formula; case; functional; remark; result
clean Si(001)-(2×1) surface, εxx = εyy = +3.0%; "reaction SiH2Cl2(g) → SiH2Cl* + Cl* (dissociative adsorption; the two halves go to facing atoms of two dimer rows) at whichever two nearby dimer atoms give the lowest path (bare Si and bare Si), 2.51 nm² cell"; rev-vdW-DF2//r2SCAN+rVV10; "not checked against measurements; a bare dimer is flat rather than buckled in some state; on this stretched face a flat dimer may be lower; the surface has already gained unpaired spins"; adsorption energy before reaction, E(adsorbed) − E(separated) -0.37 eV
bare Si(001)-2×1 surface with one Sn atom occupying the closest equivalent top-layer position that has no bond to the site; reaction Si2H6(g) → Si2H5* + H* (dissociative adsorption) at the two atoms of one dimer (bare Si and bare Si), 2.36 nm² cell; RPBE//r2SCAN+rVV10; not checked against measurements; "adsorption energy before reaction, E(adsorbed) − E(separated) 0.14 eV; reaction energy ΔE, separated reactants → product -1.54 eV"
a-SiO₂ surface, OH coverage 4.1 nm⁻²; "etch step (*O)2SiF2 + HCl(g) → (*O)SiClF2 + *OH (HCl breaking the Si-O back bond; once the site has reacted with 1 HF), at a site where one Si atom starts bonded to F at 1.57, F at 1.58, O at 1.59, O at 1.61 Å, 1.45 nm² cell"; rev-vdW-DF2//r2SCAN+rVV10; "not checked against measurements; one patch of a glass that a learned potential made; one site of one small amorphous model; the surface is metastable, as it has a lower form"; "E_ads of the reactant prior to reaction (more negative = stronger binding) -0.39 eV; ΔE_rxn (separated reactants → product) -0.03 eV; product energy relative to the isolated reactants, at the most favourable site found -0.11 eV"
hydroxylated monoclinic HfO₂(-111) with 2.3 terminal and 2.3 bridging OH/nm²; "reaction O-Hf(C5H5)(NMe2)2* + H2O → O-Hf(C5H5)(NMe2)(OH)* + HNMe2 (co-reactant's ligand exchange; following O-H* + HfCp(NMe2)3 → O-Hf(C5H5)(NMe2)2* + HNMe2; the grafted Hf is bonded to two O of the surface), 1.31 nm² cell"; RPBE//r2SCAN+rVV10; not checked against measurements; "adsorption energy before reaction, E(adsorbed) − E(separated) -0.60 eV; energy of the separated products relative to the separated reactants -1.78 eV; reaction energy ΔE, separated reactants → adsorbed products (before desorption) 0.38 eV"
Ge(100)-2×1 with both atoms of every dimer capped by a single H; reaction Ge-H* + HfCl4 → Ge-Cl* + HfHCl3 (ligand's swap with surface hydrogen), 1.28 nm² cell; ωB97M-V//r2SCAN+rVV10; not checked against measurements; "adsorption energy before reaction, E(adsorbed) − E(separated) -0.67 eV; energy of the separated products relative to the separated reactants 1.25 eV; reaction energy ΔE, separated reactants → adsorbed products (before desorption) 0.42 eV; energy needed to release the adsorbed product into the gas phase 0.84 eV"
(100) HfF₄; ligand transfer F* + Ga(NMe2)3 → NMe2* + GaF(NMe2)2, which hands NMe2 to a top Hf atom (originally bonded to 6 F), 1.52 nm² cell; RPBE//r2SCAN+rVV10; not checked against measurements; "E_ads of the reactant prior to reaction (more negative = stronger binding) 0.02 eV; ΔE (separated reactants → separated products) 0.27 eV; reaction energy before product desorption, relative to the separated reactants 0.39 eV; energy of the desorbed gaseous product relative to its adsorbed state -0.13 eV"
otherwise H-saturated Si(001)(2×1); "reaction Si2H6(g) → SiH3* + SiH3* (dissociative adsorption; SiH3 goes to the P atom and SiH3 to the Si atom) at the two atoms of one dimer (bare Si and bare P), 2.36 nm² cell"; HSE06-D3(BJ)//r2SCAN+rVV10; not checked against measurements; adsorption energy before reaction, E(adsorbed) − E(separated) -0.62 eV
NH₂/NH-terminated a-Si₃N₄ (4.3 NH₂ nm⁻², 4.3 NH nm⁻²); etch step (*N)2(*NH)SiF + HF(g) → (*N)2SiF2 + *NH2 (HF breaking the Si-N back bond (to *NH)), at the Si that starts bonded to F at 1.61, N at 1.70, N at 1.78 and N at 1.82 Å, whose 1.70 Å bond breaks, 1.16 nm² cell; rev-vdW-DF2//r2SCAN+rVV10; "not checked against measurements; one patch of a glass that a learned potential made; one site of one small amorphous model; the surface is metastable, as it has a lower form"; E_ads = E(surface + reactant) − E(surface) − E(reactant) -0.57 eV